lanthanum-doped wurtzite Zn$_{0.67}$Mg$_{0.33}$O (8.33% of the cation sites) with 4.17% compensating cation vacancies, zero pressure, single Zn$_{26}$Mg$_{16}$La$_{4}$O$_{48}$ SQS realization, uniform (no nucleation or domain walls) switching through the layered hexagonal structure by r²SCAN (remark: the same calculation in r2SCAN+rVV10 missed its lab check; includes an atom's hop to another site; real films switch at far lower fields) => intrinsic coercive field from the path's steepest slope (forward) 14.2 MV/cm, intrinsic coercive field from the path's steepest slope (backward) 16.9 MV/cm
NH$_{2}$-, OH- and NH-terminated amorphous Si$_{2}$N$_{2}$O (1.7, 3.4 and 3.4 per nm², respectively), C atom (in C5HF6O2, which has no bond to the surface; bonded to O and 2 C; one of 2 alike) of reacted hexafluoroacetylacetone (enol) (split into C5HF6O2 (with no bond to the surface) and H (on N)), surface concentration Γ = 0.85 nm⁻² by r2SCAN ΔSCF on r2SCAN+rVV10 geometries (remark: not checked against measurements; one small patch, and a learned potential made the glass; the surface is metastable, as it has a lower form; other products may be lower) => core-level C 1s binding-energy shift (relative to C bonded to O and 2 C in gaseous Hhfac, a mean over 2 such atoms) -2.67 eV, initial-state part of the C 1s shift (relative to C bonded to O and 2 C in gaseous Hhfac, a mean over 2 such atoms) -1.61 eV, final-state (screening) part of the C 1s shift (relative to C bonded to O and 2 C in gaseous Hhfac, a mean over 2 such atoms) -1.06 eV
β-Si$_{3}$N$_{4}$(0001) with NH$_{2}$ and NH coverages of 6.0 and 6.0 nm⁻², band of the wag of NH2 bonded to Hf and Si (mixed with the Si-N stretch of NH2 bonded to Hf and Si; the 2nd highest in wavenumber of 3 such; one mode per cell) at the reacting site after the step N-HfCl3* + N2H4 → N-HfCl2(NHNH2)* + HCl (earlier: HfCl4 binds at N-H and loses Cl as HCl), 1.5 nm² supercell by r2SCAN+rVV10 (remark: such values missed their lab check in r2SCAN+rVV10; the product may have lower forms) => harmonic wavenumber 825 cm-1
substitutional S at the Ni site 3.3 Å below the Ni/Si-terminated NiSi(010) surface, shortest axis b, longest axis c by RPBE on rescaled rev-vdW-DF2 geometries (remark: the same calculation in rev-vdW-DF2 missed its lab check on pure metals) => substitution energy (S taken from gaseous H2S minus H2, Ni returned to ferromagnetic solid Ni) 3.40 eV, segregation energy (from the like site 5.0 Å deep, negative if this site is favored) -0.22 eV
reaction Ru(Me-amd)2(CO)2* → Ru(Me-amd)2(CO)* + CO* on Ru(0001) precovered with 15.7 Zn per nm², 1.59 nm² cell, Me-amd: N,N'-dimethylacetamidinate by rev-vdW-DF2 => Ru-C distance in the transition state (breaking bond) 2.24 Å, magnitude of the transition state's imaginary frequency (rigid slab) 48 cm-1, net Bader charge on the adsorbate in the transition state -0.50 e, zero-point correction to the forward barrier -0.02 eV
monoclinic HfO$_{2}$, vacancy–barium defect pair (VO–BaHf), charge -1, spin 1/2, on the O site with 3 Hf at a mean 2.08 Å, about C1 symmetry, nucleus: O with 4 Hf at 2.17 to 2.27 Å, 2.19 Å from the atom with the most spin by r2SCAN on HSE06 geometries => quadrupole coupling eQVzz/h of ¹⁷O 0.53 MHz, net spin on the atom (in its Voronoi cell) 0.098 electrons
α-quartz SiO$_{2}$ (P3$_{2}$21, No. 154), phosphorus–boron defect pair (PSi–BSi), total magnetization (μB): 1 for q = -1, 0 for q = -2, metastable minimum for q = -1 by r2SCAN + one-dimensional multiphonon theory with HSE06 coupling (remark: one charge is never the lowest (negative U); the pair isn't bound at some charges; one vibration describes it poorly; the repulsion is overstated; such values missed their lab check badly, and real capture can be far faster) => direct multiphonon capture cross-section at 300 K (electron capture at charge -1) 9.5e-23 cm²
amorphous In-Zn-O with In:Zn = 1:5, O atom (bonded to 5 Zn; to 4 Zn without the defect; 3.59 Å from the defect) at interstitial H (charge +1; as a hydroxyl; nearest metals Zn at 2.4 Å, Zn at 2.4 Å, Zn at 2.5 Å, Zn at 2.8 Å and Zn at 2.8 Å) by r²SCAN (remark: not checked against measurements; a learned potential made the glass; without the cell's charged background, about 0.2 eV higher per unit of positive charge; with the core hole its sign may differ) => initial-state O 1s binding-energy shift (relative to its element's mean in the defect-free film) 0.18 eV, initial-state O 1s binding-energy shift (relative to the same atom without the defect) -0.11 eV